compound, symmetry, case, theory, remark, result
reaction chd* → cyclo[CH2CHCHCHCHCH]* + H* on Ru(0001) precovered with 2.5 acac per nm², -, "1.59 nm² cell, acac: acetylacetonate, chd: 1,3-cyclohexadiene", rev-vdW-DF2, this method missed its lab check on clean surfaces' barriers, activation energy from the adsorbed reactant 0.01 eV
one Co adatom on a θ-TaN(0001) slab whose next N layer is wholly NH, -, -, transition-state theory on RPBE with rev-vdW-DF2's prefactor, the same calculation in r2SCAN+rVV10 missed its lab check on barriers; an idealized termination, per-path rate constant for hopping in the lowest-barrier direction at 25 °C 0.0040 s⁻¹; per-path rate constant for hopping in the lowest-barrier direction at 100 °C 4.9 s⁻¹; per-path rate constant for hopping in the lowest-barrier direction at 250 °C 17000 s⁻¹; per-path rate constant for hopping in the lowest-barrier direction at 400 °C 1.5e+06 s⁻¹
cubic BAs, -, point defect K_B, DD-RSH-CAM, a charge may not be stable, maximum stable charge state 2 e
ordered Mg0.75Cd0.25Te, "P-43m, No. 215", "point defect Sb_Mg, chemically ordered alloy", HSE06, -, lower end of the stable charge-state range -1 e
amorphous In-Ga oxide (In:Ga = 1:2), -, "Ga atom (bonded to 4 O; 2.47 Å from the defect) at interstitial H (charge -1; as a hydroxyl; nearest metals Ga at 2.4 Å, Ga at 2.4 Å, Ga at 2.5 Å, Ga at 2.7 Å and In at 2.9 Å)", r2SCAN, "not checked against measurements; a learned potential made the glass; metals trap two of the electrons, and in HSE06 such forms are almost never as stable as charge +1; includes a lasting rearrangement of the glass; without the cell's charged background, about 0.2 eV higher per unit of positive charge; with the core hole its sign may differ", initial-state chemical shift of the Ga 1s binding energy from its mean in the defect-free film 0.13 eV; defect-induced initial-state shift in the Ga 1s binding energy of the same atom 0.30 eV
"a Si dangling bond (backed by one Ge, one O and one Si) near the interface of HfO2/SiO2 on Si0.5Ge0.5(001) strained to Si", -, "0.4 Å into the Si0.5Ge0.5 from interface 4, the lower (001) face of Si0.5Ge0.5 against SiO2, total charge 0, reaction: Si• + H2O → Si-OH + H", HISS, "one path at one site in one model; the molecule starts bonded to another atom; the released atom ends up bonded, not free; not checked against measurements", relative energy of the initial state (zero: separated neutral dangling bond and H2O gas molecule) -1.30 eV
amorphous Ga-Zn oxide (Ga:Zn = 5:1), -, "O atom (bonded to 3 Ga; 3.09 Å from the defect) at interstitial H (charge +1; as a hydroxyl; nearest metals Ga at 2.3 Å, Ga at 2.4 Å, Ga at 2.7 Å, Ga at 2.9 Å and Ga at 3.0 Å)", HSE06 on r2SCAN geometries, such values missed their lab check; a learned potential made the glass, ¹⁷O C_Q 6.35 MHz
Mo-Al compound Mo3Al, "Pm-3n, No. 223", "Sb diffusion via vacancies, from Sb_Mo plus V_Mo, ground-state pair has Sb moved to the Al sublattice, rich-limit chemical potentials from the elements or vanishing vacancy formation energy, competing compounds neglected", optB86b-vdW on r2SCAN geometries, the same calculation in r2SCAN missed its lab check; an upper bound; diffusion in real samples may be far faster, "activation energy of diffusion with equilibrium vacancies, Mo-rich 5.11 eV; activation energy of diffusion with equilibrium vacancies, Al-rich 4.80 eV"
wurtzite ZnO, "P6_3mc, No. 186", "Ag_Zn-Li_Zn associate, charge -1, spin 1/2, about Cs symmetry, nucleus: Ag with 4 O at 2.02 to 2.31 Å, part of the defect and with the most spin", HSE06, "transition-metal guests' couplings missed their lab check; the orbital term is left out, and may be large", smallest-magnitude principal value of the ¹⁰⁷Ag hyperfine tensor 13.4 MHz; second-strongest principal component of the silver-107 hyperfine interaction 18.2 MHz; ¹⁰⁷Ag A-tensor principal component (largest in magnitude) -72.7 MHz; core-polarization part of the isotropic ¹⁰⁷Ag hyperfine coupling 15.0 MHz
cubic GaAs, -, "point defect Pt_i, charge +1, spin 1/2, about C1 symmetry, nucleus: Ga with 4 As at 2.44 to 2.46 Å, 2.44 Å from the atom with the most spin", r2SCAN on HSE06 geometries, the isotropic part lacks core polarization; in a test radical the isotropic part was over 25% off the all-electron value, ⁶⁹Ga isotropic hyperfine coupling -33.2 MHz; axial hyperfine coupling constant b of ⁶⁹Ga (with A∥ = a + 2b) -1.67 MHz
CH3CNHCH2/CoSi2(110) with mixed Co/Si termination, -, -, rev-vdW-DF2, -, net atoms-in-molecules (AIM) charge of the adsorbate -1.22 e; change in work function due to adsorption of one adsorbate per 1.21 nm² -0.89 eV; highest harmonic vibrational frequency of the adsorbate 3344 cm^-1
non-crystalline In–Ga–Zn oxide with [In]:[Ga]:[Zn] = 3:2:1, -, "O atom (bonded to 2 In and 2 Zn; 3.43 Å from the defect) at an O vacancy (charge +2; the missing O was bonded to 1 In, 2 Ga and 1 Zn; nearest metals Zn at 2.4 Å, Ga at 2.5 Å, In at 2.8 Å, Ga at 2.9 Å and Ga at 3.5 Å)", LAK on r2SCAN geometries, "such values missed their lab check; a learned potential made the glass; the sign means little, as η is near 1", ¹⁷O C_Q 2.74 MHz
O vacancy close to the o-HfO2(100)/a-Al2O3 heterointerface, -, "5.8 Å into orthorhombic HfO2 from interface 2, site bonded to 3 Hf", HSE06, one site in one model; a metastable level; this method missed its lab check, "E_t − E_V (0/-1, o-HfO2) 5.44 eV; trap depth ε(0/-1) below the o-HfO2 CBM 0.59 eV; E(0/-1) − E_V, with E_V of amorphous Al2O3 4.88 eV; depth of the (0/-1) defect level below the conduction band edge of amorphous Al2O3 0.56 eV; E_t − E_V (-1/-2, o-HfO2) 5.35 eV; trap depth ε(-1/-2) below the o-HfO2 CBM 0.69 eV"
BN, F-43m, "B on N's site, net spin 1 μB at charge +1 and 2 μB at charge 0", r2SCAN, the spin is unsure; this method missed its lab check, charge-state transition level (+/0) referenced to the VBM 0.81 eV; charge-state transition level (+/0) under the CBM 4.19 eV
unmodified RuO2 (110) surface, -, "ordered monolayer of the sulfonic acid C8H18O3S (R-SO3H → RSO3* + H*, R = octyl, H* on a surface anion)", optB88-vdW on rev-vdW-DF2 geometries, "not checked against measurements; r2SCAN+rVV10's magnetism here may be an artefact; a small difference, which magnifies errors; at one density or more, without spin, though the layer may be magnetic", grafting energy per additional molecule between grafting densities of 2.55 and 3.40 nm⁻² (negative = favourable) -2.0 eV
non-crystalline In–Ga–Zn oxide with [In]:[Ga]:[Zn] = 1:2:1, -, "O atom (bonded to 2 In and 2 Ga; 3.48 Å from the defect) at interstitial H (charge -1; as a hydroxyl; nearest metals Ga at 2.5 Å, Ga at 2.5 Å, Ga at 2.8 Å, In at 2.8 Å and In at 3.0 Å)", r2SCAN, "such values missed their lab check; a learned potential made the glass; it may ionize in a larger cell; metals trap two of the electrons, and in HSE06 such forms are almost never as stable as charge +1; includes a lasting rearrangement of the glass", ¹⁷O C_Q 1.09 MHz; EFG asymmetry parameter η 0.44
perovskite SrZrO3 with 1 Sr replaced by La and 1 O by N in a supercell of 8 formula units, -, "lowest in energy of the configurations tested, no applied stress, space group Pm", PBEsol, not checked against measurements, calculated band gap E_g 2.68 eV
2H-CdS (P6₃mc) doped with Cl at 6.25% of the S sites (1.2×10²¹ Cl per cm³), -, "periodically repeated neutral impurity, at the pure host's r2SCAN+rVV10 lattice constants, SOC not included", TASK on r2SCAN geometries, the same calculation in HSE06 missed its lab check, "rigid-band blue shift of the absorption edge of the undoped host at the same electron density 1.312 eV; Drude effective mass of the dopant-free host with as many conduction electrons, modelled with rigid bands 0.530 m_e; bare plasma frequency ω_p of the pristine host under rigid-band n-type doping to the same carrier density 1.80 eV"
α-cristobalite SiO2(101) surface with 4.9 single silanol groups per nm², -, "band of the umbrella of CH3 bonded to Ga (2 modes per cell) at the reacting site after the step Hf-O-H* + GaMe3 → Hf-O-GaMe2* + CH4 (earlier: HfCl4 binds at O-H and loses Cl as HCl, then H2O replaces the grafted group's Cl with OH, releasing HCl (three times)), 1.6 nm² surface cell", PBEsol, not checked against measurements; the product may have lower forms, absolute IR intensity A per cell (E-field perpendicular to the surface) 6.8 km/mol
non-crystalline In–Ga–Zn oxide with [In]:[Ga]:[Zn] = 2:1:1, -, "Zn atom (bonded to 6 O; 3.61 Å from the defect) at an O vacancy (charge 0; the missing O was bonded to 1 In and 2 Ga; nearest metals Ga at 1.1 Å, Ga at 1.7 Å, In at 2.6 Å, In at 3.0 Å and Zn at 3.3 Å)", LAK on r2SCAN geometries, such values missed their lab check; a learned potential made the glass, ⁶⁷Zn NQCC (C_Q) 11.5 MHz
Mn substituting for Si at the coincidence interface of C54 TiSi2(001) with Ta-terminated WC-type TaN(0001), -, "solute density one per 1.38 nm², 7:19 coincidence cell, 4.2° rotation, TaN strained by -1.2% and -1.8%, cell setting with a shortest and c longest", r2SCAN, "not checked against measurements; an idealized interface, with no sites tried inside the TaN; may depend strongly on the coverage; the host has moments that may be an artifact; the solute relaxes over 1 Å off that site", "minimum segregation energy over all sites, relative to a substitutional site in bulk TiSi2 (negative if bound) -1.59 eV"
amorphous Si3N4 at surface coverages of 4.3 nm⁻² for NH2 and 4.3 nm⁻² for NH, -, "band of the Si-N stretch of NH bonded to two Si (mixed with the Si-N stretch of NH2 bonded to Si; one mode per cell) at the reacting site before the step N-H* + Hf(NMe2)4 → N-Hf(NMe2)3* + HNMe2, 1.2 nm² surface cell", rev-vdW-DF2, "one small patch, and a learned potential made the glass", bond length averaged over the stretching bonds 1.720 Å
Mo2C (molybdenum carbide), "Pbcn, No. 60", "point defect N_i, N_C plus the kicked-out C atom, p_N2 = 1 bar, competing compounds not considered", RPBE on rescaled r2SCAN geometries, "not checked against measurements; the lowest interstitial has a host atom off its site, which may take a high barrier to reach; in the undisturbed crystal it would dissolve less, bind to vacancies more strongly and perhaps move faster", log10 of the nitrogen solubility (atoms per host atom) at 100 °C -19.6; log10 of the nitrogen solubility (atoms per host atom) at 400 °C -12.9; log10 of the nitrogen solubility (atoms per host atom) at 800 °C -9.7
ordered In0.25Al0.75As, "P-43m, No. 215", "point defect Ba_Al, atomically ordered alloy, each species in equilibrium with its pure elemental phase", r2SCAN with HSE06 band edges, not converged with the cell's size; not checked against measurements, midgap formation energy 1.42 eV; defect charge state q (E_F at midgap) -1 e